Q: What does r²SCAN+U give for Ba2ZrVO6 in I4/mmm?
A: The electron effective mass in the ab plane is 1.3 m0 and the electron effective mass along c is 0.61 m0.